First-principles data

Task: estimate the r2SCAN result for Al$_{6}$As$_{5}$Sb in P3m1 (remark: doubtful: it includes the strain energy of another functional's geometry).
Answer: formation enthalpy -0.5 eV per atom

Task: estimate the PBEsol result for Pd incorporated on the Cu sublattice (Pd$_\text{Cu}$) (next to 4 Cu and 8 Ni) in Ni$_{4}$MnCu$_{3}$ in I4/mmm (8.33% Pd) (remark: doubtful).
Answer: average DOS within approximately ±0.4 eV of the Fermi level 0.940 states/eV per atom and spin polarisation near the Fermi level -19.91 %

Task: estimate the vdW-DF result for a (100)-oriented surface of ordered PtGe$_{0.5}$Si$_{0.5}$ in Pmma (7.4 Å film).
Answer: average DOS within approximately ±0.2 eV of the Fermi level 0.265 states/eV per atom

Task: estimate the r2SCAN result for a (10$\bar{1}$0)-oriented surface of RhB in P6$_{3}$/mmc (8.7 Å film) (remark: doubtful: it includes the strain energy of another functional's geometry).
Answer: surface formation energy 2.5 J m-2

Q: What does HSEsol give for ordered In$_{0.6}$Ga$_{0.4}$As in Cm?
A: The calculated width of the largest electronic gap close to E$_{F}$ is 0.517 eV and the calculated HOMO-LUMO energy gap ΔE$_{HL}$ is 0.517 eV.

Q: What does SevenNet-0+D3(BJ) (machine-learned potential) give for the (110) surface of ZrNF in F-43m (9.1 Å film)?
A: The surface formation energy is 1.1 J m-2.

Task: estimate the PET-OMAD-S (machine-learned potential) result for PbSi$_{5}$ in P3m1.
Answer: atomic volume 23 Å^3/atom

Q: What does SCAN give for the (10-10) surface of Mg6S3Te2Se in P31m (19.2 Å film)?
A: The electron affinity (EA) is 3.3 eV.

Task: estimate the PBEsol result for Hf incorporated on the Ta sublattice (Hf$_\text{Ta}$) in Na$_{2}$TaNbO$_{6}$ in R3 (1 in 4).
Answer: a 5.361 Å, lattice constant c 15.62 Å, mean distance between the dopant and its 6 nearest neighbours 2.067 Å and relative change in mean atomic volume 0.847 %

Q: What does WC give for a neutral vacancy on the Al sublattice (V$_\text{Al}$) in AlSb in I$\bar{4}$m2 (under +1.6% of biaxial strain in the (001) plane, 54-atom cell, Al-rich) (remark: doubtful: it includes the strain energy of another functional's geometry)?
A: The defect formation enthalpy ΔH$_{f}$ is 2.5 eV.

Q: What does PBEsol give for Hf2TaC3 in P-3m1?
A: The stiffness matrix element C33 is 540.8 GPa, the stiffness matrix element C44 is 235.1 GPa, the Poisson's ratio (Voigt–Reuss–Hill average) is 0.199, the v$_{L}$ (polycrystal) is 6.505 km/s, the polycrystalline transverse sound velocity is 3.989 km/s and the Debye temperature Θ$_{D}$ from the average sound velocity is 576.8 K.

Task: estimate the PBE result for S incorporated on the N sublattice (S$_\text{N}$) (site 5 of 8) in ordered Ge$_{0.5}$Si$_{2.5}$N$_{4}$ in Pm (1 in 16).
Answer: substitutional energy 4.4 eV

Q: What does PBEsol+D3(BJ) give for a 2D slab of 2H-SnS$_{2}$ in P$\bar{3}$m1 (2 layers)?
A: The calculated band-gap energy is 1.4 eV.
Measurements on SnS2 (P-3m1) find a band gap of 2.27 eV (monolayer).

Task: estimate the Stillinger-Weber (force field) result for ordered CdTe$_{0.25}$Se$_{0.75}$ in P$\bar{4}$3m.
Answer: polycrystalline shear modulus in the Voigt-Reuss-Hill approximation 27.56 GPa, VRH-averaged elastic modulus E 69.97 GPa, mixing energy relative to CdTe and CdSe in the F$\bar{4}$3m structure 12.69 meV atom⁻¹, Poisson's ratio (Voigt–Reuss–Hill average) 0.269, v$_{L}$ (polycrystal) 3.882 km/s and polycrystalline transverse sound velocity 2.182 km/s

Task: estimate the PBEsol result for a (111)-oriented surface of fluorite-type BaCl$_{2}$ (8.4 Å film).
Answer: surface formation energy 0.2 J m-2

Q: What does r2SCAN give for S incorporated on the N sublattice (S$_\text{N}$) (site 1 of 2) in Hf$_{2}$CN in P2/m (1 in 6)?
A: The a is 5.684 Å, the b-axis lattice constant is 3.273 Å, the lattice constant c is 8.018 Å, the mean distance between the dopant and its 6 nearest neighbours is 2.460 Å and the relative change in mean atomic volume is 3.844 %.